Computed values

Hf2VC3 (P2/m)
functional: DFT (r2SCAN)
near-Fermi-level density of states (DOS, window half-width ≈ 0.4 eV): 0.319 states/eV per atom

Ti4NbRu5 (P4/m)
functional: DFT (PBEsol)
remark: without LO-TO splitting
highest Γ-point phonon frequency: 317 cm⁻¹

ZrTi3Mo4Si8 (C2), neutral Zr on the Ti site (Zr_Ti) (site 1 of 2), 32-atom cell, chemical potentials of the pure elements
functional: DFT (PBE)
remark: doubtful: it includes the strain energy of another functional's geometry
defect formation enthalpy ΔH_f: 0.28 eV

Al3InN4 (Pm-3m), Y substituting for In, 1 in 4
functional: HSE06@PBE
calculated maximum gap around the Fermi energy: 3.018 eV
calculated ε(lowest unoccupied) − ε(highest occupied): 3.018 eV

alpha-CsCl (Pm-3m), (110) surface, 17.2 Å film
functional: DFT (PBEsol)
ionization potential: 5.47 eV
experimental value: CsCl (Pm-3m): ionisation energy 7.71 eV (photoelectric threshold)

Sn3GeS4, free-standing 2D crystal
functional: MACE-MPA-0 (machine-learned potential)
mixing energy relative to isostructural GeS and SnS sheets: -5.890 meV/atom

orthorhombic Fe2N (001), 7.1 Å thick layer
functional: PET-OMat-S (machine-learned potential)
surface energy: 1.71 J/m2

SiTiN2 (R-3m), W incorporated on the Ti sublattice (W_Ti), 1-in-7 replacement
functional: optB88-vdW
near-Fermi-level density of states (DOS, window half-width ≈ 0.4 eV): 0.253 states/eV per atom

NiFe (10-10) (R-3m), 5.8 Å thick layer
functional: DFT (PBE)
avg. NN distance r_NN: 2.450 Å
film thickness (nucleus to nucleus): 4.897 Å
shortest interatomic distance: 2.434 Å

GaN (P63mc), Mn incorporated on the Ga sublattice (Mn_Ga), biaxial ε_∥ = +4.5% on (0001), doping level 1/18
functional: DFT (PBE)
energy of substitution: 1.41 eV

Hf2GeSiO8 (I-4)
functional: DFT (PBE)
ρ: 7.837 g/cm3
avg. NN distance r_NN: 1.808 Å
lattice constant a: 4.841 Å
lattice parameter c: 10.59 Å
average distance from Hf to its 8 nearest neighbors: 2.212 Å

AgPt (P4/mmm)
functional: DFT (r2SCAN)
remark: doubtful
near-Fermi-level density of states (DOS, window half-width ≈ 0.4 eV): 0.563 states/eV per atom